wurtzite AlN (space group P63mc), Ag on Al's site, charge +1, spin 3/2, about C3v symmetry, nucleus: N with 4 Al at 1.87 to 1.90 Å, 4.8 Å from the atom with the most spin, mean of 6 alike by r2SCAN on HSE06 geometries (remark: in a test radical the isotropic part was over 25% off the all-electron value) => isotropic ¹⁴N hyperfine coupling a 1.08 MHz, axial ¹⁴N hyperfine coupling b (A∥ = a + 2b) 0.74 MHz
h-BN (space group P63/mmc), Si on B's site next to a vacancy of N, at the measured lattice, charge -1, spin 1/2, about C2 symmetry, nucleus: N with 2 B at 1.42 to 1.43 Å and 1 Si at 1.86 Å, 1.86 Å from the atom with the most spin, mean of 2 alike by r2SCAN on HSE06 geometries (remark: in a test radical the isotropic part was over 25% off the all-electron value) => isotropic ¹⁴N hyperfine coupling a 9.57 MHz, axial ¹⁴N hyperfine coupling b (A∥ = a + 2b) 1.14 MHz
wurtzite gallium mononitride, complex of a substitutional calcium impurity at the gallium site and a substitutional phosphorus impurity at the nitrogen site, charge 0, spin 1/2, about C3v symmetry, nucleus: N with 3 Ga at 1.88 to 1.91 Å and 1 Ca at 2.18 Å, 3.56 Å from the atom with the most spin, mean of 3 alike by HSE => isotropic ¹⁴N hyperfine coupling a 0.99 MHz, axial ¹⁴N hyperfine coupling b (A∥ = a + 2b) 0.91 MHz, quadrupole coupling eQVzz/h of ¹⁴N -2.94 MHz, field-gradient asymmetry η 0.11, net spin on the atom (in its Voronoi cell) 0.015 electrons, net s spin on the atom (in its PAW sphere) 0.001 electrons
beta-trisilicon tetranitride, complex of a substitutional phosphorus impurity at the silicon site and a substitutional titanium impurity at the silicon site, charge 0, spin 1/2, about C1 symmetry, nucleus: N with 3 Si at 1.74 to 1.76 Å, 3.16 Å from the atom with the most spin by PBEsol on HSE06 geometries => isotropic ¹⁴N hyperfine coupling a 9.55 MHz, axial ¹⁴N hyperfine coupling b (A∥ = a + 2b) 0.69 MHz, quadrupole coupling eQVzz/h of ¹⁴N -2.17 MHz, net spin on the atom (in its Voronoi cell) 0.023 electrons